crystal; space group; system; method; remark; result
rutile MnF2; -; Bi incorporated on the Mn sublattice, 1/8 substitution; PBEsol+U; doubtful: the run may have ended in a false, metastable or unconverged electronic or spin state; net spin moment of the cell 4 μB
rhombohedral TiTaCN; #160; (11-20) facet, film 6.1 angstroms in thickness; DFT-PBEsol; -; "mean distance to the nearest neighbour 2.049 Å; distance between the film's outermost nuclei 4.670 Å; shortest distance between two atoms 1.986 Å"
α-PbO; -; two-dimensional crystal, 4L; vdW-DF-C09; -; electron affinity 2.74 eV
B2 TaMo; -; (110) facet, film 18.1 angstroms in thickness; DFT-PBE; doubtful: it includes the strain energy of another functional's geometry; surface energy 2.68 J/m2
CuFeSe2; P3m1; (11-20) surface, 5.9 Å film; MACE-MPA-0 (machine-learned potential); -; surface energy 0.17 J/m2
B1 ScN; -; (001) facet, film 6.8 angstroms in thickness; DFT-PBE; -; "mean distance to the nearest neighbour 2.200 Å; distance between the film's outermost nuclei 4.418 Å; shortest distance between two atoms 2.191 Å"
TaNb2C3; I4/mmm; -; DFT (LDA); -; density of states within about 0.2 eV of the Fermi level 0.301 states/eV per atom
CsBrF; I4/mmm; (110) surface, 12.1 Å film; DFT (LDA); -; ionization energy 5.83 eV
rhombohedral ZrNbC2; #166; (11-20) facet, film 6.4 angstroms in thickness; optB88-vdW; -; work function 3.82 eV
BaSrF2I2; P21/m; (010) surface, 4.6 Å film; HSE06@PBE; -; calculated band gap 5.38 eV
HfNbZr2Ti2N6; Pm; V substituting for Zr (site 1 of 2), 1 in 4; DFT (r2SCAN); doubtful: it includes the strain energy of another functional's geometry; substitution energy 1.38 eV
hexagonal HfSeTe; #187; Ta incorporated on the Hf sublattice (next to 6 Te), with 25% tantalum; rev-vdW-DF2; -; "lattice constant a 3.704 Å; lattice constant c 13.43 Å; mean distance from the doped site to its 6 nearest neighbours 2.813 Å; change in volume per atom -2.886 %"